PBEsol run on BaSrZr2O6 [Amm2], +4.5% biaxial strain in the (001) plane finished: theoretical direct band gap = 2.907 eV
PBEsol run on SnNiRe₂ [Ama2] finished: density of states at the Fermi level = 0.715 states/eV per atom